Simulation summary

rhombohedral gadolinium chromium borate, for T = 300 K | r2SCAN+U | frequency below which heat is carried (50%): 86 cm-1 | frequency below which heat is carried (90%): 258 cm-1
NH$_{4}$Co(HCO$_{2}$)Cl$_{2}$ [No. 15] | r2SCAN+U+rVV10 (remark: without LO-TO splitting) | highest zone-center phonon frequency: 3407 cm-1
Cs$_{4}$Ni$_{3}$F$_{10}$ [No. 64] | r2SCAN+U | highest phonon frequency: 484 cm-1 | mean phonon frequency: 207 cm-1 | Debye temperature of the mean phonon frequency: 398 K | widest phonon gap: 26 cm-1 | zero point energy: 38.6 meV/atom | isochoric specific heat at 298 K: 0.425 J/(g K)
Ta$_{2}$Te [No. 129] | PBEsol+SOC | phonon-limited resistivity at 300 K: 120 μΩ cm
CaZnGe$_{2}$O$_{6}$ [No. 15], for T = 300 K | r²SCAN | lattice thermal conductivity within one 100 nm grain (a): 3.4 W/(m K) | lattice thermal conductivity within one 100 nm grain (b): 3.3 W/(m K) | lattice thermal conductivity within one 100 nm grain (c): 5.1 W/(m K)
BiAs$_{3}$Se$_{6}$ [No. 11] | r2SCAN+rVV10 | highest phonon frequency: 260 cm-1 | highest longitudinal phonon frequency at gamma: 259 cm-1 | mean phonon frequency: 124 cm-1 | Debye temperature of the mean phonon frequency: 237 K | widest phonon gap: 0 cm-1 | zero point energy: 23.0 meV/atom
CdSiN$_{2}$ [No. 33], for T = 300 K | r²SCAN | frequency below which heat is carried (50%): 60 cm-1 | frequency below which heat is carried (90%): 106 cm-1
strontium magnesium tetrafluoride [No. 36], free carriers (electrons) | HSE06+SOC | Seebeck coefficient at 600 K (doping 1e+18 per cm³): -508 μV/K | Seebeck coefficient at 600 K (doping 1e+19 per cm³): -312 μV/K | Seebeck coefficient at 600 K (doping 1e+20 per cm³): -135 μV/K
MgAlO(PO4) [P21/c], at 300 K | r²SCAN | frequency below which heat is carried (50%): 74 cm-1 | frequency below which heat is carried (90%): 192 cm-1
Ba$_{2}$GaAsO [No. 11] | r2SCAN+rVV10 | rms displacement along one axis at 298 K (Ba): 0.115 Å | rms displacement along one axis at 298 K (Ga): 0.110 Å | rms displacement along one axis at 298 K (As): 0.109 Å | rms displacement along one axis at 298 K (O): 0.119 Å
In$_{2}$AlN$_{3}$ [No. 36] | r²SCAN (remark: signs depend on the cell's orientation) | ions' part of the Pockels coefficient (r33): -1.44 pm/V | ions' part of the Pockels coefficient (r13): 1.02 pm/V | ions' part of the Pockels coefficient (r51): 0.50 pm/V | ions' part of the Pockels coefficient (r23): 0.93 pm/V | ions' part of the Pockels coefficient (r42): 0.52 pm/V
BaErCuS$_{3}$ [No. 63], for T = 600 K | r²SCAN | cubic forces at classical thermal displacements percent of harmonic: 27 | four phonon percent of heat carrying phonons scattering: 23 | tunnelling percent of conductivity: 13